Calculated properties

monoclinic As2Se3 (C2/m, no. 12), B incorporated on the As sublattice (B_As), Wyckoff letter i, multiplicity 4, first shell of 6 Se, mean neighbour distance 2.69 Å, atoms exchanged with the pure elements / r2SCAN+rVV10 with HSE06 band edges (remark: not checked against measurements) / ΔH_f (E_F = E_VBM + E_g/2) 0.61 eV / stable charge state q at midgap E_F 0.00 e
alpha-GeTe, Zr incorporated on the Ge sublattice (Zr_Ge), μ_i = μ_i(pure element) for every species / rev-vdW-DF2 with HSE06 band edges (remark: not checked against measurements) / ΔH_f (E_F = E_VBM + E_g/2) -0.56 eV / stable charge state q at midgap E_F 2 e
FeSi-type RuSi (P213), interstitial B, with the pure elements as reservoirs / r2SCAN with HSE06 band edges (remark: an unsure finite-size correction; a lower state may be missing; not checked against measurements) / ΔH_f (E_F = E_VBM + E_g/2) 2.48 eV / stable charge state q at midgap E_F 3 e
monoclinic Al7InN8 (Cm, no. 8), Gd incorporated on the In sublattice (Gd_In), ordered compound, μ_i set to the pure elements / r2SCAN with HSE06 band edges (remark: the guest's 4f shell is frozen; not checked against measurements) / ΔH_f (E_F = E_VBM + E_g/2) -1.53 eV / stable charge state q at midgap E_F 0.00 e
zinc-blende AsIn, interstitial P atom (P_i), μ_i = μ_i(pure element) for every species / r2SCAN+rVV10 with HSE06 band edges (remark: a lower state may be missing; not checked against measurements) / ΔH_f (E_F = E_VBM + E_g/2) 2.37 eV / stable charge state q at midgap E_F 1 e
wurtzite OZn, Bi incorporated on the Zn sublattice (Bi_Zn), μ_i = μ_i(pure element) for every species / r2SCAN with HSE06 band edges (remark: not checked against measurements) / ΔH_f (E_F = E_VBM + E_g/2) 1.45 eV / stable charge state q at midgap E_F 1 e
rhombohedral GaInO4Zn (R3m, no. 160), Sn incorporated on the Zn sublattice (Sn_Zn), μ_i = μ_i(pure element) for every species / HSE06 hybrid DFT (remark: not checked against measurements) / ΔH_f (E_F = E_VBM + E_g/2) -1.21 eV / stable charge state q at midgap E_F 2 e / defect formation energy of the +2 charge state for E_F at the valence band edge -4.25 eV
tetragonal O2Zr, Cd incorporated on the Zr sublattice (Cd_Zr), μ_i = μ_i(pure element) for every species / rev-vdW-DF2 with HSE06 band edges (remark: not checked against measurements) / ΔH_f (E_F = E_VBM + E_g/2) 7.56 eV / stable charge state q at midgap E_F -2 e
zinc-blende GeSi (F-43m), Ce substituting for Ge, Δμi = 0 for all elements, relative to the elemental phases / r2SCAN with HSE06 band edges (remark: not converged with the cell's size; not checked against measurements) / ΔH_f (E_F = E_VBM + E_g/2) 2.35 eV / stable charge state q at midgap E_F -1 e
4H-CSi (P63mc, no. 186), Ir incorporated on the Si sublattice (Ir_Si), Wyckoff position 2b, coordinated by 4 C at an average distance of 1.89 Å, chemical potentials referenced to the elemental phases (Δμ_i = 0) / rev-vdW-DF2 with HSE06 band edges (remark: not checked against measurements) / ΔH_f (E_F = E_VBM + E_g/2) 4.51 eV / stable charge state q at midgap E_F 1 e
2H-MoS2 (P63/mmc, no. 194), Si incorporated on the S sublattice (Si_S), μ_i = μ_i(pure element) for every species / r2SCAN+rVV10 with HSE06 band edges (remark: not checked against measurements) / ΔH_f (E_F = E_VBM + E_g/2) 3.21 eV / stable charge state q at midgap E_F -1 e
In3AlAs4 (P-43m), interstitial Na, an ordered alloy, with the pure elements as reservoirs / rev-vdW-DF2 with HSE06 band edges (remark: a lower state may be missing; not checked against measurements) / ΔH_f (E_F = E_VBM + E_g/2) -0.12 eV / stable charge state q at midgap E_F 1 e
zinc-blende AlAs (F-43m, no. 216), interstitial Na atom (Na_i), μ_i = μ_i(pure element) for every species / r2SCAN with HSE06 band edges (remark: a lower state may be missing; not checked against measurements) / ΔH_f (E_F = E_VBM + E_g/2) 0.76 eV / stable charge state q at midgap E_F 1 e
ζ-Nb2O5, interstitial Zn atom (Zn_i), μ_i = μ_i(pure element) for every species / HSE06 hybrid DFT (remark: a lower state may be missing; not checked against measurements) / ΔH_f (E_F = E_VBM + E_g/2) -2.36 eV / stable charge state q at midgap E_F 2 e / defect formation energy of the +2 charge state for E_F at the valence band edge -6.53 eV / defect formation energy of the +1 charge state for E_F at the valence band edge -2.71 eV
wurtzite CdSe (P63mc, no. 186), interstitial H atom (H_i), μ_i = μ_i(pure element) for every species / r2SCAN+rVV10 with HSE06 band edges (remark: not checked against measurements) / ΔH_f (E_F = E_VBM + E_g/2) 0.68 eV / stable charge state q at midgap E_F 1 e
hexagonal La2O3 (P-3m1, no. 164), interstitial Ni atom (Ni_i), at the chemical-potential limit giving the lowest formation energy, Δμ(Ni) = 0 eV (elemental reference) / r2SCAN with HSE06 band edges (remark: a lower state may be missing; not checked against measurements) / ΔH_f (E_F = E_VBM + E_g/2) 2.84 eV